Computed values

Crystal; Space group; Functional; Mean-field Curie temperature from energy mapping [K]
NiCrF6; I4/m; r2SCAN+U fit to orders, mean field; 150